DFT results

Formula, System, Theory, Remark, Result
methyl-functionalized amorphous SiO2 (model of SiOCH) with 2.8 Si-CH3/nm² and 1.4 OH/nm², "benzenethiol adsorbed, A = 1.45 nm² per cell", rev-vdW-DF2//r²SCAN+rVV10, not checked against measurements; one patch of a glass that a learned potential made; the slab may have a lower form, "molecular adsorption energy, E(surface + molecule) − E(surface) − E(molecule) -0.78 eV"
gas-phase adduct of Co(CO)3 with HI preceding oxidative addition to form CoHI(CO)3, spin-1/2 state, ωB97X-D3(BJ), -, molar entropy at 298 K and 1 bar referenced to the isolated reactants -117.4 J/(mol K); overall charge on the first reactant's atoms by Hirshfeld (stockholder) partitioning -0.21 e; net spin population on the first reactant fragment 0.97
transition state of the gas-phase silylation Si(CH3)3(N(CH3)2) + Si2H6 → CH3N(CH3)Si(CH3)2SiH3 + SiH3CH3, reaction path with 2S+1 = 1, ωB97X-D3(BJ), -, modulus of the imaginary frequency ω‡ 367 1/cm; length of the additional Si–Si bond between the two reactants 2.73 angstrom; Mayer bond order (MBO) of the additional Si···Si interaction between the reactants 0.30; overall charge on the first reactant's atoms by Hirshfeld (stockholder) partitioning 0.26 e
β-Si3N4(0001) with 6.0 surface NH2 and 6.0 surface NH species per square nanometre, "reaction N-SiH2(NHtBu)* + NH3 → N-SiH2(NH2)* + tBuNH2 (co-reactant's ligand exchange; following N-H* + SiH2(NHtBu)2 → N-SiH2(NHtBu)* + tBuNH2; the grafted Si is bonded to one NH of the surface), A = 1.50 nm² per surface cell", transition-state theory on r²SCAN+rVV10, this method missed its lab check on barriers, "log10(rate/s⁻¹) per free site from the gas at 1 Torr, 100 °C -11.9; log10(rate/s⁻¹) per free site from the gas at 1 Torr, 200 °C -9.0; log10(rate/s⁻¹) per free site from the gas at 1 Torr, 300 °C -7.2; log10(rate/s⁻¹) per free site from the gas at 1 Torr, 400 °C -5.8; log10 k (s⁻¹) for barrier crossing from the adsorbed state, 100 °C -6.3; log10 k (s⁻¹) for barrier crossing from the adsorbed state, 200 °C -2.6"
uncovered W(110) surface, "reaction Ti(NMe2)4 → Ti(NMe2)3* + NMe2* (dissociative adsorption), A = 1.13 nm² per surface cell", transition-state theory on RPBE//r²SCAN+rVV10, r2SCAN+rVV10 missed its lab check on barriers, "log10 k (s⁻¹) for barrier crossing from the adsorbed state, 100 °C 6.1; log10 k (s⁻¹) for barrier crossing from the adsorbed state, 200 °C 7.6"
reaction Ti(N(CH3)2)4* → Ti(N(CH3)2)3* + N(CH3)2* on Si-terminated TiSi(210) (axes b < c < a), -, optB88-vdW//rev-vdW-DF2, this method puts whole depositions too far uphill, ΔE_rxn (species adsorbed separately) -0.81 eV
"aniline adsorbed on bare NiSi(010), in the setting Pnma, whose b is the shortest axis", "coverage 0.89 × 10¹⁴ cm⁻², molecular state", vdW-DF2, "not checked against measurements; the thin slab distorts; the surface is metastable, as it has a lower form", "adsorption energy, defined as E(adsorbate/surface) − E(surface) − E(free adsorbate) -0.14 eV"
Ru(0001) (clean), "band of the skeletal bend at B bonded to two F and Ru (the higher in wavenumber of 2 such; one mode per cell) at the reacting site before the step F* + BF2* → BF3 (earlier: BF3 dissociates at its bond to F), in-plane cell area of 1.0 nm²", r²SCAN+rVV10, not checked against measurements, infrared intensity per cell for polarization perpendicular to the surface 12 km/mol
"Al,Ce-codoped polar orthorhombic (Pca2_1) HfO2 with Al on 12.5% and Ce on 6.25% of the cation sites and compensating vacancies on 3.12% of the O sites", "fully relaxed, single Hf26Al4Ce2O62 SQS", PBEsol, -, "εr^S (static, mean) 26.3; κ along the long axis a (static, fixed strain) 21.6; constant-strain static dielectric constant, b-axis component 25.3; εc at fixed strain (static, polar axis) 32.1"
the reaction NH3* → NH2* + H* on Mo/N-terminated β-Mo2N(001), -, optB88-vdW//rev-vdW-DF2, the same calculation in rev-vdW-DF2 missed its lab check; the program warned about an electronic state, barrier height from the adsorbed reactant to the transition state 1.15 eV
wurtzite AlN with Gd on 8.33% of the cation sites, "(0001) film at 0% biaxial strain, one quasi-random Al44Gd4N48 cell, uniform polarization reversal through the layered hexagonal structure", PBEsol, not checked against measurements, "ferroelectric switching barrier 383.6 meV per formula unit; energy of the polarization-reversed state with respect to the starting state, for a fixed dopant arrangement 0.6 meV per formula unit"
O_i point defect near the interface of a-Al2O3 on a-InGaZnO4, "0.8 Å into the amorphous InGaZnO4 from interface 1, bonded to 1 O at charge +2, bonded to 1 Al + 1 Ga + 1 Zn at charge -2", HSE06, one site in one model; includes a wider rearrangement of the stack; the defect moves or rebonds away from this site; not converged with the cell's size; this method missed its lab check, thermodynamic transition level ε(+1/-2) relative to the valence band maximum of amorphous InGaZnO4 1.44 eV; energy from the +1/-2 transition level up to the amorphous InGaZnO4 CBM 1.19 eV; thermodynamic transition level ε(+1/-2) relative to the valence band maximum of amorphous Al2O3 1.04 eV; energy from the +1/-2 transition level up to the amorphous Al2O3 CBM 4.40 eV